reaction [In(OH)3–OSi(OH)3]⁻(aq) + HCl(aq) (In–O cleavage, In silicate cluster model), 1 M pre-complexed etchant, +3 explicit H2O, new metal-ligand bond forms first by ωB97M-V/SMD//B3LYP-D4 (remark: this method missed its lab check; the metal has fewer neighbors than in many solids, so may react far more easily than its film; the metal may hold too few waters; ωB97M-V's barriers on metals are below measured ones; forms with a further bridge, which can be much lower, were left out) => continuum solvation contribution to ΔG‡ at 25 °C 4.5 kJ/mol, ZPE correction to the activation free energy at 25 °C -20.4 kJ/mol, finite-temperature enthalpy correction to the Gibbs free energy barrier (without ZPVE) at 25 °C -3.4 kJ/mol, entropic contribution (−TΔS‡) to the Gibbs free energy of activation at 25 °C 6.9 kJ/mol
H3PO4-aided aqueous reaction of water with the SiO2 model cluster Si(OSiH3)2F-OSiH3 that breaks the Si–O bond, 1 M etchant, 3 more waters treated explicitly, associative channel by ωB97M-V/SMD//B3LYP-D4 (remark: this method missed its lab check) => continuum solvation contribution to ΔG‡ at 25 °C 23.6 kJ/mol, ZPE correction to the activation free energy at 25 °C -0.8 kJ/mol